[DD-PBE0 on HSE06 geometries] GaN, Sc_{Ga}-Mn_{Ga} complex, charge -1, spin 5/2, about Cs symmetry, nucleus: Sc with 4 N at 2.02 to 2.07 Å, part of the defect, 3.2 Å from the atom with the most spin (remark: not checked against measurements): eQV_zz/h at the ⁴⁵Sc nucleus = 8.05 MHz
[PBEsol on HSE06 geometries] wurtzite AlN (P63mc), Ge on Al's site next to Sc on Al's site, charge 0, spin 1/2, about C1 symmetry, nucleus: Sc with 4 N at 2.05 to 2.10 Å, part of the defect, 2.86 Å from the atom with the most spin (remark: not checked against measurements; this charge is never the stable one): eQV_zz/h at the ⁴⁵Sc nucleus = -11.1 MHz